When thermal Cu ALD on Cu(111) using Cu(P(CH₃)₃)(acac) followed by CH₃CH₂OH (doses: 10 Pa for 2 s then 100 Pa for 10 s, with 5 s purges, acac: acetylacetonate) is calculated with a mean-field microkinetic model on optB88-vdW//rev-vdW-DF2 (worse than guessing on published processes) (remark: this model missed its lab check; the model has no sink for the precursor's carbon, so any that stays limits growth; self-limited growth, with solid C favoured; not yet steady; growth that counts as self-limited may still rise with the dose), the net Cu growth per cycle (200 °C) is 1.4 atoms/nm².